| compound | space group | case | method | remark | result |
|---|---|---|---|---|---|
| Ca3ZnMnO6 | R-3c, #167 | Ga incorporated on the Zn sublattice, 1/4 substitution | HSE06 | not the ground state | calculated HOMO-LUMO energy gap ΔE_HL 1.257 eV; net spin magnetisation per cell 11 μB; largest local spin magnetic moment μ_spin 2.932 μB |
| YbMnSb2 | P4/nmm, #129 | - | r2SCAN | 4f levels left out | calculated HOMO-LUMO energy gap ΔE_HL 0.000 eV |
| In4P2AsSb | P3m1, #156 | Ga incorporated on the In sublattice (next to 3 P and 1 Sb), 1/16 substitution | r2SCAN | - | calculated HOMO-LUMO energy gap ΔE_HL 0.000 eV |
| ordered Sn0.1875Ge0.4375Si0.375 | R3m, #160 | neutral Si-on-Ge antisite defect (site 4 of 7), 48-atom supercell | HSE06 | - | calculated HOMO-LUMO energy gap ΔE_HL 0.100 eV |
| theta-alumina | - | Ge incorporated on the Al sublattice (4-fold site), 1/24 substitution | LC-ωPBE | - | calculated HOMO-LUMO energy gap ΔE_HL 7.082 eV; net spin magnetisation per cell 1 μB; largest local spin magnetic moment μ_spin 0.319 μB |
| Ag2CdSnS2Se2 | C2, #5 | - | vdW-DF-cx | - | calculated HOMO-LUMO energy gap ΔE_HL 0.000 eV |
| Ga7P2As3Sb2 | P1 | neutral As vacancy (site 3 of 3), 28-atom cell | r²SCAN+rVV10 | - | calculated HOMO-LUMO energy gap ΔE_HL 0.000 eV |
| Ag2Te3Mo3O16 | C2, #5 | neutral missing O atom (site 6 of 8), 24-atom supercell | DD-r²SCANH | - | calculated HOMO-LUMO energy gap ΔE_HL 2.775 eV; net spin magnetisation per cell 2 μB; largest local spin magnetic moment μ_spin 0.876 μB |